Calculated properties

When Pd6Zn7 in Immm is calculated with r2SCAN meta-GGA, the formation energy is -0.55 eV per atom.

When the (100) surface of TaNbN2 in Pm is calculated with r2SCAN meta-GGA, the surface energy is 2.84 J/m².

When GdSiBO5 in P21/c (temperature: 300) is calculated with r2SCAN meta-GGA, the share of the heat-carrying phonons' scattering that is by four-phonon collisions at 300 K by the Boltzmann equation in r2SCAN is 2.6 % and the free path beyond which half of the heat is carried at 300 K by the Boltzmann equation in r2SCAN is 90.8 nm.

When SiP in P63/mmc is calculated with HSE06 hybrid DFT, the least vertical distance from the electrons' band to the next, near its edge, in HSE06, up to 5 eV is 0.00 eV and the limited density-of-states mass of the electrons in HSE06 is 1.12 mₑ.